{"compound": "GaB5P6", "space_group": "Cm", "method": "r2SCAN+rVV10", "calculated E_gap [eV]": 0.3}
{"compound": "Ca3PbO", "space_group": "Pm-3m, No. 221", "system": "lattice fixed to that of Ba3PbO", "method": "PBE0", "calculated E_gap [eV]": 0.0}
{"compound": "Sc2InGaO6", "space_group": "R3, No. 146", "method": "HSEsol", "calculated E_gap [eV]": 4.8}
{"compound": "Zn2SbI", "space_group": "P-6m2", "system": "on the lattice of Zn2AsI", "method": "r2SCAN+SOC", "calculated E_gap [eV]": 0.0}